Compound, Space group, Functional, Result
orthorhombic SnY2Zn3, Fmmm, r²SCAN, EFG Vzz (Sn) 2.14 ×10²¹ V/m²; EFG asymmetry (Sn) 0.23
tetragonal O6ScTaZr, P4_2nm, r²SCAN, CBM effective mass 1.80 m₀